DFT results

Q: What does GLLB-SC give for cubic perovskite cesium cadmium fluoride (+3.6% strain along the [001] axis, no transverse cell relaxation)?
A: The electron effective mass is 0.49 m0.